Calculated properties

An Al atom (in C4H10AlO2; bonded to 2 O, and to 3 O of the surface) of the adsorbed product of the step O-AlMe(OiPr)* + H2O2 → O-Al(OMe)(OiPr)* + H2O (earlier: AlMe2(OiPr) monomer binds at O-H and loses Me as CH4) on surface-hydroxylated (0001) α-Al2O3 (areal density of bridging OH = 15.3 nm⁻²) (surface coverage 0.73 nm⁻²) was studied in HSE06 ΔSCF on r2SCAN+rVV10 geometries (remark: its lab check passed, but had no case like this; the product may have lower forms), where its binding energy offset of the aluminum 2p3/2 photoemission peak from the substrate's own peak equals 0.17 eV.
Within PBEsol ΔSCF on r2SCAN+rVV10 geometries, a surface Al atom (bonded to F and 3 N; 1.7 Å below the adsorbate-free surface's top heavy atom; one of 2 alike) beside reacted HBr (split into Br (on Al) and H (on F)) on partially F-terminated AlN(0001) (three F to every four top Al atoms) (surface coverage 1.00 nm⁻²) (remark: its lab check passed, but had no case like this; the slab has an unscreened polarization field; the slab's own field lowers the top's lines by roughly 0.55 eV against the substrate's; other products may be lower) is found to have a binding energy offset of the aluminum 2p3/2 photoemission peak from the substrate's own peak of -0.27 eV.